Calculated properties

Calculations on lead manganite (PbMnO3) [P6_3/mmc] with DFT (LDA) yield a theoretical band gap E_g of 0.00 eV.
With PET-MAD-S 1.6 (machine-learned potential), we obtain for Zn2BaSi2 [Imm2] an atomic volume of 20.4 Å^3/atom.
Calculations on Hf5N5O2 [C2/m] (+1.6% biaxial strain in the (001) plane) with PET-OMat-S (machine-learned potential) yield an atomic volume of 11.9 Å^3/atom.
Calculations on Al2EuSe4 [Cccm] with PBE+U yield a magnetic moment per atom of 1.00 μB/atom.
Calculations on zinc-blende SiGe [F-43m] (-0.8% biaxial strain in the (110) plane) with GFN1-xTB (tight binding) yield an atomic volume of 22.9 Å^3/atom.
Calculations on Cu3MgO4 [P3m1] with RPBE (remark: doubtful) yield a magnetic moment per atom of 0.08 μB/atom.
With MEAM (force field), we obtain for MgAl [R-3m] an elastic constant C44 of 25.98 GPa, a VRH Poisson's ratio of 0.296, a longitudinal sound speed in the polycrystalline material of 6.169 km s⁻¹, a shear sound speed (polycrystalline) of 3.322 km s⁻¹ and an elastic Debye temperature θ_D of 407.5 K.
Calculations on InNbS4 [R-3m] with DFT-PBEsol yield an atomic volume of 19.8 Å^3/atom.